DFT results

PBE+D3(BJ) predicts that 1T-HfSe2 [P-3m1] (remark: doubtful: the gap is so narrow that the bands may be inverted) has an orientationally averaged effective hole mass (harmonic average) of 0.370 m_e.